- cubic yttrium(III) oxide (Ia-3), Sb<sub>Y</sub>, charge +2, on the Y site with 6 O at 2.28 Å, atom: Y with 6 O at 2.21 to 2.43 Å, 3.5 Å from the defect: r2SCAN ground-state q<sub>Bader</sub>(Y) 2.20 e, change in Y Bader charge relative to the perfect crystal 0.00 e